We ran MS-PBEl on Cs2ZnF5 (P4/mmm) (+2% biaxial strain in the (001) plane) and found that its calculated energy gap is 0.00 eV.